DFT results

calcium scandium zinc sulfide Ca$_{3}$Sc$_{3}$ZnS$_{8}$ (#166), phosphorus-on-sulfur substitution (6-fold site), substituted fraction x = 1/16 | DFT-r2SCAN | substitution energy 1.3 eV
Mg-Sc-Al compound Mg$_{4}$Sc$_{5}$Al (#123), neutral aluminum-on-magnesium antisite (8-fold site), 40-atom supercell, elemental reference states | MACE-MPA-0 (machine-learned potential) | formation energy -1.0 eV
CaRhAl5 (P4/mmm), Na substituting for Ca, 1 in 4 | TM (remark: doubtful) | density of states within about 0.4 eV of the Fermi level 0.369 states/eV per atom
Ti-Ru-Al compound Ti$_{2}$Ru$_{3}$Al (#123) | DFT-r2SCAN | volume 14 Å³ per atom
SrScAgSeTe2 (Cmcm) | DFT-r2SCAN | hole mass (harmonic mean over directions) 0.322 m_e
Mg-Sc-Sn compound Mg$_{2}$ScSn (#123), bismuth-on-tin substitution, substituted fraction x = 1/8 | PET-OMAD-S (machine-learned potential) | substitution energy 0.3 eV
hollandite KCr$_{4}$O$_{8}$, neutral missing chromium atom, 26-atom supercell, elemental reference states | DFT-r2SCAN (remark: doubtful) | formation energy 7.7 eV
beryllium mercury zinc telluride Be$_{2}$HgZnTe$_{4}$ (#156) | PET-MAD-S 1.6 (machine-learned potential) | shear modulus (Hill average) 24.53 GPa | Young's modulus (Hill average) 62.82 GPa | elastic constant C11 76.50 GPa | elastic constant C12 31.03 GPa | elastic constant C13 26.74 GPa | elastic constant C33 111.6 GPa
calcium magnesium oxide CaMgO$_{2}$, (010) film, around 9 angstroms thick, outermost magnesium swapped out for zinc | DFT-PBEsol | ionization potential 4.3 eV
scandium selenide ScSe (#194), neutral oxygen in an interstitial position, 36-atom simulation cell | DFT (LDA) | density of states within about 0.4 eV of the Fermi level 0.610 states/eV per atom
RuK<sub>2</sub>Cl<sub>4</sub>Br<sub>2</sub> (I4/mmm, No. 139) | PET-OMat-S (machine-learned potential) | lowest optical phonon at the zone centre (negative if imaginary) -33.00 cm⁻¹
MgSc3Ni2 (P4/mmm) | SevenNet-l3i5 (machine-learned potential) | lowest optical phonon at the zone centre (negative if imaginary) 70.35 cm⁻¹
anosovite-type Ta$_{3}$N$_{5}$, ruthenium-on-tantalum substitution (site 2 of 2), substituted fraction x = 1/18 | DFT-r2SCAN (remark: doubtful) | largest spin moment on one atom 1.571 μB
strontium palladium phosphide SrPdP (#198) | DFT-PBEsol | bulk modulus 82 GPa
MgCu2O3 (Pmmn) | TASK | density of states within about 0.4 eV of the Fermi level 0.343 states/eV per atom
ScAgP$_{2}$Se$_{6}$ (#163) | HSE06+D3 | volume 25 Å³ per atom